DFT results

[r2SCAN] zinc-blende AlP (#216), Al-site Pd (remark: this charge state isn't settled): dNN(Pd–P) at q = +1 = 2.33 Å, off-center distance of the Pd dopant, charge state +1 = 0.21 Å, dNN(Pd–P) at q = 0 = 2.37 Å, off-center distance of the Pd dopant, charge state 0 = 0.12 Å